We ran r²SCAN on defect-free O site near the all-amorphous interface of Al2O3 on InGaZnO4 (5.1 Å into the amorphous Al2O3 from interface 1, total charge +1, reaction: O-H → H on another O, sought towards the channel's middle) (remark: one path at one site in one model; not checked against measurements) and found that its forward barrier is 0.56 eV, its reverse barrier is 0.77 eV and its reaction energy (final less initial state) is -0.22 eV.

We ran r²SCAN on polar orthorhombic ZrO2 (space group 29) with a cation-site Ti fraction of 6.25% ((111) film at -1% biaxial strain, one quasi-random Zr30Ti2O64 cell, uniform polarization reversal with the polar and spacer layers swapping roles) (remark: not checked against measurements) and found that its switching barrier is 35.0 meV per formula unit, its energy of the reversed state relative to the start, with the dopants left in place is 0.0 meV per formula unit and its spontaneous polarization (half the charge switched along c) is 53.5 μC/cm².

When an F atom (bonded to Mo; accepting an H bond from O; F-Mo 1.89 Å; one of 4 alike) of intact adsorbed MoF6 on amorphous Al2O3 with 7.2 OH per nm² (coverage 0.90 per nm²) is calculated with r2SCAN ΔSCF on r2SCAN+rVV10 geometries (remark: its lab check passed, but had no case like this; one small patch, and a learned potential made the glass; the surface is metastable, as it has a lower form; includes a rearrangement of the slab; at best metastable, as a reacted form is lower; a bond of the surface opens), the core-level F 1s binding energy (from the vacuum level of the adsorbate-free surface, calibrated to one measured line) is 690.10 eV.

We ran HSE06 (partly with r2SCAN force constants) + T-matrix and Boltzmann transport on In on Hf's site in monoclinic HfO2 (P21/c) (charge -1, no free-carrier scattering, 1e20 defects/cm³, averaged over directions) (remark: the same calculation in r2SCAN missed its lab check on dopants that give free carriers; the defect's scattering is probably a little low; the host's anharmonic force constants fit less well than usual) and found that its lattice thermal conductivity at 300 K (with only the defect's force-constant change) is 12.3 W/(m K).

When the reaction [C6H6N]* + MoO2Cl2 → Cl* + [C6H6N]MoO2Cl at a full inhibitor layer of aniline (bound by aniline + OH* → C6H6N* + H2O; 3.9 per nm²), less one molecule per cell, on amorphous Ta2O5 film surface with an areal OH density of 4.7/nm² (1.27 nm² cell) is calculated with HSE06-D3(BJ)//r2SCAN+rVV10 (remark: not checked against measurements; in the adsorbed product the ligand only bridges to the surface; one patch of a glass that a learned potential made; the slab has a lower form), the reaction energy (from the separated reactants to the adsorbed products) is -0.61 eV.

When the bromine–rubidium neutral-atom pair in isolation (lowest electronic state found, relative to the separate atoms) is calculated with scalar-relativistic r2SCAN (remark: not checked against measurements), the interaction energy (1.3 Å apart) is 57.39 eV, the interaction energy (1.4 Å apart) is 40.43 eV, the interaction energy (1.5 Å apart) is 28.57 eV, the interaction energy (1.6 Å apart) is 20.35 eV, the interaction energy (1.8 Å apart) is 8.865 eV and the interaction energy (2 Å apart) is 2.502 eV.

We ran r2SCAN-D4//ωB97X-D3(BJ) on the gas-phase dissociative ionization e⁻ + ZrCl2(OtBu) → ZrCl2⁺ + OtBu + 2 e⁻ (remark: not checked against measurements) and found that its thermochemical threshold energy at 0 K is 12.45 eV.

When Ga single atom + V_Se(top) in free-standing 1H-WSe2 monolayer is calculated with HSE06+rVV10 on r2SCAN+rVV10 geometries (remark: not checked against measurements; assumes that the spin changes freely), the barrier to pass through the sheet from where it lands (from above) is 4.24 eV and the barrier to pass through the sheet from where it lands (from below) is 3.33 eV.

When interstitial O neighboring substitutional S in diamond cubic Si (Fd-3m) (charge +1, spin 1/2, about C1 symmetry, nucleus: Si with 4 Si at 2.35 to 2.36 Å, 5.78 Å from the atom with the most spin) is calculated with r2SCAN on HSE06 geometries (remark: the isotropic part lacks core polarization), the isotropic ²⁹Si hyperfine coupling a is -27.9 MHz and the axial ²⁹Si hyperfine coupling b (A∥ = a + 2b) is -1.85 MHz.

When one Kr atom in compacted amorphous SiO2 (at one cell's lowest site, centred 2.97 Å from the nearest atom of the undisturbed glass, closest contact Kr to O 3.09 Å, at rest) is calculated with r2SCAN+rVV10 (remark: the glass is a bond-switching model), the harmonic wavenumber of the guest with the glass held still (highest mode) is 90 cm-1, the harmonic wavenumber of the guest with the glass held still (2nd highest mode) is 70 cm-1 and the harmonic wavenumber of the guest with the glass held still (3rd highest mode) is 50 cm-1.

When the gas-phase dissociative ionization e⁻ + SeMe(SiH3) → SeMe⁺ + SiH3 + 2 e⁻ is calculated with ωB97M-V//ωB97X-D3(BJ) (remark: not checked against measurements), the thermochemical threshold energy at 0 K is 11.95 eV.

When the formation of [Au(C2H3N3)(H2O)3]³⁺ from [Au(H2O)4]³⁺ and C2H3N3 in water with loss of H2O (ligand, in any protonation state: 1,2,4-triazole) is calculated with DLPNO-CCSD(T)/CBS//B3LYP-D4 plus ωB97M-V/SMD solvation with no outer waters (remark: the same calculation in ωB97M-V/SMD missed its lab check; the method's mean absolute error on like measurements is 9.5 log units), the log10 of the binding constant at 25 °C is 17.1.

When one chlorine atom captured by a single vacancy in Pd (Fm-3m) is calculated with r2SCAN+rVV10 on rescaled r2SCAN geometries (remark: not checked against measurements; run without spin, though r2SCAN would give the crystal moments), the log10 of the vacancies per host atom needed to trap half of the Cl (100 °C) is -46.5, the log10 of the vacancies per host atom needed to trap half of the Cl (400 °C) is -26.7 and the log10 of the vacancies per host atom needed to trap half of the Cl (800 °C) is -17.5.

We ran PBEsol ΔSCF on r2SCAN+rVV10 geometries on a C atom (bonded to 2 H, O and C) of intact adsorbed EtOH on surface-hydroxylated m-ZrO2(-111) (4.5 OH_br/nm²) (coverage 0.75 per nm²) (remark: not checked against measurements; a bond of the surface opens) and found that its core-level C 1s binding-energy shift (relative to C bonded to 2 H, O and C in gaseous EtOH) is -1.17 eV.

We ran r2SCAN+rVV10 on tetragonal (P42/nmc) ZrO2 with Se on 6.25% of the anion sites (stress-free, Zr32O60Se4 cell) (remark: the tetragonal cell is distorted, and is tetragonal only on average; the cell is held, and may deform if free) and found that its mean Born effective charge of Zr is 5.39 e, its mean Born effective charge of O is -2.76 e and its mean Born effective charge of Se is -1.79 e.

We ran r2SCAN+rVV10 on polar orthorhombic (Pca21) ZrO2 with Ga on 6.25% of the cation sites, Sc on 6.25% of the cation sites and compensating vacancies on 3.12% of the O sites (stress-free, one quasi-random Zr28Ga2Sc2O62 cell) (remark: the polar phase is strongly distorted) and found that its volume per cation site is 33.80 Å³ and its mean polar displacement of the anions from their fluorite sites is 0.229 Å.

We ran LAK on r2SCAN geometries on an O atom (bonded to 3 In and 1 Zn; 3.57 Å from the defect) at an O vacancy (charge +2; the missing O was bonded to 3 In and 2 Zn; nearest metals In at 2.0 Å, In at 2.4 Å, Zn at 2.5 Å, Zn at 2.7 Å and In at 2.7 Å) in indium zinc oxide (amorphous, 1 In per 1 Zn) (remark: such values missed their lab check; a learned potential made the glass) and found that its quadrupole coupling C_Q of ¹⁷O is -2.01 MHz.

When isopropoxodimethylaluminium adsorbed on a full inhibitor layer of aniline (bound by aniline → C6H6N* + ½ H2; 1.9 per nm²), less one molecule per cell, on pristine Ru(0001) (1.57 nm² cell) is calculated with transition-state theory on optB88-vdW//r2SCAN+rVV10 (remark: not checked against measurements; with estimated vibrations), the Arrhenius activation energy of molecular desorption (250 °C) is 2.08 eV, the log10 of the rate constant of molecular desorption in s⁻¹ (150 °C) is -5.1, the log10 of the rate constant of molecular desorption in s⁻¹ (250 °C) is -0.4 and the log10 of the rate constant of molecular desorption in s⁻¹ (350 °C) is 2.8.

When an O atom (neighbours Ga at 1.89 Å (which has 3 O), Zn at 1.98 Å (4 O), Zn at 2.07 Å (4 O), In at 2.27 Å (6 O); 2.43 Å from the defect) at an O vacancy (charge 0; the missing O was bonded to 2 Ga and 1 Zn; nearest metals Ga at 1.4 Å, Ga at 1.4 Å, Zn at 2.1 Å, In at 3.1 Å and Zn at 3.2 Å) in amorphous In-Ga-Zn-O (In:Ga:Zn = 1:1:2) is calculated with r²SCAN (remark: not checked against measurements; a learned potential made the glass; with the core hole its sign may differ), the initial-state O 1s binding-energy shift (relative to its element's mean in the defect-free film) is 0.45 eV and the initial-state O 1s binding-energy shift (relative to the same atom without the defect) is 0.75 eV.

We ran ωB97M-V//ωB97X-D3(BJ) on dissociative electron capture by gaseous SiF2ClI to give SiF2I + Cl⁻ (remark: not checked against measurements) and found that its thermochemical threshold energy at 0 K is 1.25 eV.

When the surface reaction Al(CH3CH(CH2)CH3)2(ads) + IrCl(CO)3(ads) → Al(CH3CH(CH2)CH3)2Cl(ads) + Ir(CO)3(ads) on Al/Ir-terminated IrAl(110) is calculated with optB88-vdW//rev-vdW-DF2 (remark: the same calculation in rev-vdW-DF2 missed its lab check; only an estimate, as no saddle converged; the top lies below the separated reactants or products), the activation barrier from the separately adsorbed reactants is -0.14 eV.

We ran B3LYP-D4/C-PCM on the first intermediate in the aqueous cleavage of the Si-Si bond of SiH(NH2)2-SiH3 (a cluster model of silicon-rich nitride) by OH⁻ (3 further explicit waters, etchant at 1 mol/L, associative path; at this point: adduct) and found that its Si-Si distance (bond to the leaving group) is 2.376 Å, its Si-O distance (new bond) is 1.822 Å and its angle between the new bond and the bond to the leaving group is 95 degrees.

We ran r2SCAN+rVV10//rev-vdW-DF2 on dissociation of surface-bound cyclo[CH2CH2CH2CH2CH] into cyclo[CH2CH2CH2CHCH]* and H* on Mo3Si(110) terminated by Si (remark: the same calculation in rev-vdW-DF2 missed its lab check) and found that its activation barrier from the adsorbed reactant is 1.19 eV.

We ran RPBE//rev-vdW-DF2 on the elementary step HCHO* + * → HCO* + H* on θ-CuAl2(001) with Al termination and found that its activation barrier from the adsorbed reactant is 1.45 eV and its energy of the transition state relative to the gas-phase reactant is -0.44 eV.